hydroxylated (101) face of α-cristobalite SiO₂ with 4.9 OH nm⁻² present as single silanols, band of the Hf-N stretch of N bonded to two C and Hf (mixed with the skeletal bend at N bonded to two C and Hf; the lower in wavenumber of 2 such; one mode per cell) at the reacting site after the step O-H* + HfCp(NMe2)3 → O-Hf(C5H5)(NMe2)2* + HNMe2, 1.6 nm² cell; r2SCAN+rVV10 (remark: such values missed their lab check in r2SCAN+rVV10; the product may have lower forms); harmonic vibrational frequency: 498 1/cm; harmonic frequency with H replaced by D: 438 1/cm